DFT results

formula, symmetry, case, method, remark, result
TlAg₂KSe₂, P3̄m1, -, GAM, -, lowest q = 0 optical phonon frequency ν_opt (minus sign if imaginary) 23.02 cm⁻¹
Al₈SiCN₄S₂, Amm2, uniaxial strain ∥ [100]: -3%, MS0, -, calculated bandgap energy 0.0 eV
B2 MnPd, Pm-3m, +1.2% biaxial strain in the (001) plane, OFR2, not the ground state; doubtful, E(ε) − E(0) -7.140 meV/atom
PdCo₃, P6₃/mmc, spin-restricted, DFT (r2SCAN), -, a 5.063 Å; c 4.070 Å; crystal density 10.41 g/cc; mean nearest-neighbour (NN) spacing 2.441 Å